Calculations on ZnO (hexagonal, P63mc) with 6.25% Mo occupancy on the Zn site (2.6×10²¹ cm⁻³) (regularly spaced neutral dopants, constrained to the pristine r2SCAN cell, no SO coupling) with DFT (r2SCAN) (remark: not checked against measurements) yield a mean energy of the lowest minority-spin Mo d level in the conduction band (above the valence band edge) of 3.88 eV, a bottom of the lowest minority-spin Mo d level in the conduction band (above the valence band edge) of 3.73 eV, a top of the lowest minority-spin Mo d level in the conduction band (above the valence band edge) of 4.05 eV, a filling of the lowest minority-spin Mo d level in the conduction band of 0.0 % and a share on Mo of the lowest minority-spin Mo d level in the conduction band of 71 %.